Calculated properties

With r²SCAN+rVV10, we obtain for a single Hf adatom on Pt(111) (remark: the program warned about an electronic state) a shortest adatom–Pt bond length at the global-minimum site of 2.44 Å, a zad − z_top(clean) at the lowest-energy site of 1.80 Å, a Bader partial charge at the energetically preferred site of 1.63 e, an adatom spin moment magnitude (Hirshfeld) at the preferred adsorption site of 0.00 μ_B and a hcp-site energy referenced to the fcc site of -0.061 eV. With HSE06 hybrid DFT, we obtain for N_O-Ca_Hf in m-hafnia (charge -2, spin 1/2, on the O site with 4 Hf at a mean 2.20 Å, about C1 symmetry, nucleus: O with 4 Hf at 2.11 to 2.30 Å, 2.6 Å from the atom with the most spin) a smallest-magnitude principal value of the ¹⁷O hyperfine tensor of -7.62 MHz, a ¹⁷O A-tensor eigenvalue of intermediate magnitude of -7.73 MHz, a principal component of A(¹⁷O) with the largest absolute value of -21.3 MHz and a core-polarization contribution to the ¹⁷O isotropic hyperfine coupling constant of 3.39 MHz. Calculations on gaseous GeFCl (name: chlorofluorogermylene) with binary-encounter-Bethe (BEB) theory on G0W0 levels//ωB97X-D3(BJ) (remark: not checked against measurements) yield a position of the maximum in the electron ionisation cross-section of 75 eV. With PBEsol on rescaled r²SCAN geometries, we obtain for a free-standing [2-1-10] NW (diameter 0.98 nm) of trigonal Pt₂Al₃ [P-3m1, trigonal] (20 atoms per unit cell, composition Al₁₂Pt₈) (remark: not checked against measurements; partly reconstructed from the ideal cut) an energy per atom relative to the bulk crystal at 0 K of 0.795 eV atom⁻¹ and an excess energy normalized by the nominal surface area at 0 K of 1.97 J/m^2. Calculations on V_O-Y_La in hexagonal lanthana [P-3m1, trigonal] (S = 1/2 center of charge +1 and roughly Cs symmetry, on the O site coordinated by 6 La at 2.73 Å on average) with PBEsol on HSE06 geometries yield a summed spin population Σρ(La) of 0.63 electrons, a summed spin population Σρ(O) of 0.27 electrons and a summed spin population Σρ(Y) of 0.11 electrons. With TASK on r²SCAN geometries, we obtain for MgZnO2 (Pmc21) with Sb on 6.25% of the Zn sites (1.3×10²¹ cm⁻³) (ordered alloy, periodic array of neutral dopants, at the undoped r2SCAN lattice, site symmetry m, no spin-orbit coupling) (remark: not checked against measurements; another form is close in energy, and other methods may prefer it; dopant states pin the Fermi level, so the carrier count is an estimate) a mean energy of the second-lowest Sb p level in the conduction band (above the valence band edge) of 5.98 eV, a bottom of the second-lowest Sb p level in the conduction band (above the valence band edge) of 5.72 eV, a top of the second-lowest Sb p level in the conduction band (above the valence band edge) of 6.26 eV, a filling of the second-lowest Sb p level in the conduction band of 0.0 % and a share on Sb of the second-lowest Sb p level in the conduction band of 34 %. With r²SCAN+rVV10, we obtain for the reaction O-Zr(C5H5)(NMe2)2* + OH → O-Zr(C5H5)(NMe2)(NMeCH2)* + H2O (hydrogen abstraction by a radical; following O-H* + ZrCp(NMe2)3 → O-Zr(C5H5)(NMe2)2* + HNMe2; the grafted Zr is bonded to one O of the surface) on (101) surface of α-cristobalite SiO₂ with 4.9 Q³ silanols per nm² (simulation box cross-sectional area: 1.63 nm2) a slab HOMO energy vs. vacuum before reaction of -5.35 eV, an E_LUMO of the slab vs. vacuum (before the step) of -1.30 eV, a slab HOMO energy vs. vacuum after reaction (any gas-phase product removed) of -3.67 eV and a post-reaction slab LUMO (vs. vacuum, any volatile product removed) of -2.24 eV. With ωB97M-V//ωB97X-D3(BJ), we obtain for the gas-phase dissociation MnCp(CO)2(OH2)⁺ → MnCp(CO)(OH2) + CO⁺ (remark: not checked against measurements; the double hybrid and the other functionals disagree; a ground state's spin is unsure) a 0 K dissociation energy of 9.27 eV.